Simulation summary

We ran HSE06-D3(BJ)//r2SCAN+rVV10 on the reaction O-SiH2(NHtBu)* + NH3 → O-SiH(NH2)(NHtBu)* + H2 (co-reactant's ligand exchange; following O-H* + SiH2(NHtBu)2 → O-SiH2(NHtBu)* + tBuNH2; the grafted Si is bonded to one O of the surface) on (101) surface of α-cristobalite SiO2 with 4.9 Q³ silanols per nm² (1.63 nm² cell) (remark: r2SCAN+rVV10 missed its lab check on barriers; a higher saddle may lie on the way) and found that its activation barrier (from the adsorbed state) is 1.57 eV and its transition-state energy (relative to the separated reactants) is 0.88 eV.